DFT results

| compound | case | functional | remark | log10 of the high-pressure rate constant in s⁻¹ (200 °C) | log10 of the high-pressure rate constant in s⁻¹ (300 °C) | log10 of the high-pressure rate constant in s⁻¹ (400 °C) |
|---|---|---|---|---|---|---|
| the gas-phase reaction TeH(SH) → Te + H2S | - | transition-state theory on ωB97M(2)//PBE0-D3(BJ) | not checked against measurements; the products need a change of spin | -2.6 | 0.1 | 2.0 |
| the gas-phase reaction Ti(NMe2)3(OEt) → TiH(NMe2)3 + MeCHO | - | transition-state theory on CCSD(T)//PBE0-D3(BJ) | not checked against measurements; the saddle lies below the separated products | -12.2 | -7.7 | -4.6 |
| gas-phase reaction Cu(NEt2) → CuH + EtN=CHMe | - | transition-state theory on ωB97M(2)//PBE0-D3(BJ) | not checked against measurements | -2.0 | 0.7 | 2.6 |
| gas-phase reaction TaEtF4 → TaHF4 + C2H4 | - | transition-state theory on PBE0-D3(BJ) | not checked against measurements; the saddle lies below the separated products | -4.1 | -1.2 | 0.9 |
| gas-phase reaction SeH(OiPr) → SeH(OH) + propene | - | transition-state theory on r²SCAN-D4//PBE0-D3(BJ) | not checked against measurements | -8.8 | -4.8 | -2.0 |
| gas-phase reaction Sn(NEtMe)2 → SnH(NEtMe) + MeN=CHMe | - | transition-state theory on r²SCAN-D4//PBE0-D3(BJ) | not checked against measurements | 0.1 | 2.4 | 4.1 |
| the gas-phase reaction Si(NMe2)4 → SiH(NMe2)3 + MeN=CH2 | - | transition-state theory on ωB97M-V//PBE0-D3(BJ) | not checked against measurements | -24.1 | -17.6 | -13.0 |
| gas-phase reaction SnMe3(vinyl) → SnHMe3 + C2H2 | - | transition-state theory on ωB97M-V//PBE0-D3(BJ) | not checked against measurements | -23.4 | -17.0 | -12.4 |
| gas-phase reaction SiH2Br2 → SiBr2 + H2 | - | transition-state theory on ωB97M(2)//PBE0-D3(BJ) | not checked against measurements | -19.8 | -13.9 | -9.8 |
| gas-phase reaction SiHMe(OEt)2 → SiMe(OEt) + EtOH | - | transition-state theory on CCSD(T)//PBE0-D3(BJ) | not checked against measurements | -23.3 | -16.9 | -12.4 |
| gas-phase reaction GaH2(NEt2) → GaH2(NHEt) + C2H4 | - | transition-state theory on ωB97M(2)//ωB97M-V | not checked against measurements | -19.7 | -13.9 | -9.7 |
| gas-phase reaction GeH3(OiPr) → GeH3(OH) + propene | - | transition-state theory on ωB97M-V//PBE0-D3(BJ) | not checked against measurements | -14.8 | -9.8 | -6.3 |
| gas-phase reaction BCl2(NMe2) → BHCl2 + MeN=CH2 | - | transition-state theory on PBE0-D3(BJ) | not checked against measurements | -16.4 | -11.2 | -7.5 |
| gas-phase reaction PbEt2 → PbHEt + C2H4 | - | transition-state theory on CCSD(T)//PBE0-D3(BJ) | not checked against measurements; the saddle lies below the separated products | 1.9 | 3.9 | 5.3 |
| gas-phase reaction Pb(NEtMe)2 → Pb(NHMe)(NEtMe) + C2H4 | - | transition-state theory on PBE0-D3(BJ) | not checked against measurements | -13.3 | -8.6 | -5.3 |
| gas-phase reaction Zn(OtBu)2 → Zn(OH)(OtBu) + Me2C=CH2 | - | transition-state theory on ωB97M-V//PBE0-D3(BJ) | not checked against measurements | -13.6 | -8.7 | -5.3 |
| gas-phase reaction Zr(NMe2)3(StBu) → Zr(NMe2)3(SH) + Me2C=CH2 | - | transition-state theory on ωB97M(2)//ωB97M-V | not checked against measurements | -11.9 | -7.4 | -4.1 |
| the gas-phase reaction GeMe3(NEtMe) → GeMe3(NHMe) + C2H4 | - | transition-state theory on PBE0-D3(BJ) | not checked against measurements | -14.9 | -9.9 | -6.5 |
| the gas-phase reaction ZrCl3(NHiPr) → ZrCl3(NH2) + propene | - | transition-state theory on ωB97M-V//PBE0-D3(BJ) | not checked against measurements | -17.7 | -12.1 | -8.2 |
| gas-phase reaction Cd(NEtMe)2 → Cd(NHMe)(NEtMe) + C2H4 | - | transition-state theory on ωB97M(2)//PBE0-D3(BJ) | not checked against measurements; a lower saddle may have been missed | -14.9 | -9.9 | -6.4 |
| gas-phase reaction BiH2(hmds) → BiH + SiMe3(NHSiMe3) | hmds: bis(trimethylsilyl)amido | transition-state theory on PBE0-D3(BJ) | not checked against measurements; the products need a change of spin | -1.8 | 0.9 | 2.7 |
| gas-phase reaction InMe2(iBu) → InHMe2 + Me2C=CH2 | - | transition-state theory on r²SCAN-D4//PBE0-D3(BJ) | not checked against measurements | -0.6 | 1.7 | 3.4 |
| gas-phase reaction SiMe3(nPr) → SiHMe3 + propene | - | transition-state theory on CCSD(T)//PBE0-D3(BJ) | not checked against measurements | -27.0 | -19.9 | -14.9 |
| gas-phase reaction SbH2Ph → SbH + C6H6 | - | transition-state theory on r²SCAN-D4//PBE0-D3(BJ) | not checked against measurements; the products need a change of spin | -1.9 | 0.7 | 2.5 |